- γ-CuTi-type AgTi: AM05 (remark: without LO-TO splitting) top optical phonon 303 cm⁻¹